Within r2SCAN ΔSCF on r2SCAN+rVV10 geometries, a surface Mo atom (bonded to 10 Mo, and to F and Si of the adsorbate; level with the adsorbate-free surface's top heavy atom) beside intact adsorbed SiF2 on adsorbate-free Mo(110) (adsorbed at an areal density of 0.89/nm²) (remark: its lab check passed, but had no case like this) is found to have an E<sub>B</sub>(Mo 3d5/2) (E<sub>F</sub> = 0, calibrated to one experimental line) of 227.81 eV, a Mo 3d5/2 core-level shift with respect to the substrate line of -0.09 eV, an initial-state contribution to the substrate-referenced molybdenum 3d5/2 binding-energy shift of 0.03 eV and a final-state relaxation term in BE(Mo 3d5/2) − BE(substrate Mo 3d5/2) of -0.12 eV.